Simulation summary

Task: estimate the GGA-PBEsol result for Zn₃PCl₂I (Pm, No. 6).
Answer: volume per atom 25 A^3/atom

Task: estimate the PET-OMat-S (machine-learned potential) result for MnInGaTe₄ (I4̄, No. 82) (remark: not the ground state).
Answer: elastic modulus C44 16.84 GPa, Poisson's ratio (Voigt–Reuss–Hill average) 0.270, longitudinal wave speed c_L in a polycrystal 2.825 km s⁻¹, v_t (polycrystal) 1.586 km s⁻¹ and Θ_D (elastic) 162.2 K

Task: estimate the PET-OMat-S (machine-learned potential) result for MoRuIrO₆ (P3m1, No. 156) ((0001) in-plane biaxial strain of -1%).
Answer: lowest zone-center optical phonon frequency (negative if imaginary) 144.6 cm-1

Q: What does r²SCAN give for Mg₂Y₃Sc (P4/mmm, No. 123)?
A: The volume per atom is 28 A^3/atom.

Task: estimate the HSE06 result for LaAs₂O₄Br (P4/mmm, No. 123).
Answer: calculated direct gap E_g,dir 1.475 eV

Q: What does PET-MAD-S 1.6+D3(BJ) (machine-learned potential) give for ordered AlP₀.₂₅As₀.₇₅ (P4̄m2, No. 115) ((001) in-plane biaxial strain of +1%)?
A: The strain energy E_s is 1.481 meV/atom and the mean in-plane normal stress in the tension-positive convention is 1.068 GPa.

Task: estimate the PET-MAD-S 1.6 (machine-learned potential) result for B2 PdAl ((001) in-plane biaxial strain of +1.2%) (remark: without LO-TO splitting).
Answer: highest optical phonon frequency at Γ 235 cm-1

Q: What does r²SCAN give for Sb₄GaP₄As (Imm2, No. 44) (in the unit cell of In₄GaP₄As)?
A: The density of states N(E) averaged over approximately E_F ± 0.2 eV is 0.446 states/eV per atom.

Task: estimate the HSE06 result for SrAuCuGe₂ (I4̄m2, No. 119) ((001) in-plane biaxial strain of +2.25%).
Answer: density of states N(E) averaged over approximately E_F ± 0.2 eV 0.282 states/eV per atom, strain energy E_s 7.515 meV/atom and mean in-plane normal stress in the tension-positive convention 2.569 GPa

Q: What does r²SCAN give for Zn₆S₅Te (Cm, No. 8)?
A: The CBM effective mass is 0.18 m₀.

Q: What does GGA-PBEsol give for YLi₄Ag (F4̄3m, No. 216)?
A: The bulk modulus is 32 GPa.

Task: estimate the r²SCAN+D3(BJ) result for MgCuO₂ (Cmme, No. 67) (-1.5% strain applied along the [010] axis).
Answer: density of states N(E) averaged over approximately E_F ± 0.2 eV 0.250 states/eV per atom, strain energy E_s 1.691 meV/atom and applied uniaxial stress (σ > 0 for tension) -3.984 GPa

Task: estimate the PET-MAD-S 1.6 (machine-learned potential) result for ordered Sc₀.₄Ga₀.₆N (Imm2, No. 44) (remark: without LO-TO splitting).
Answer: highest optical phonon frequency at Γ 688 cm-1

Task: estimate the HSE06+D3(BJ) result for Sb3AlSe2S2Te2 (Cm).
Answer: calculated direct gap E_g,dir 1.382 eV

Q: What does LDA give for PdTe₅ (P2/m, No. 10)?
A: The volume per atom is 27 A^3/atom.

Task: estimate the PET-OMat-S (machine-learned potential) result for Rh₂CdAu₃Zn₆ (I4mm, No. 107).
Answer: volume per atom 16 A^3/atom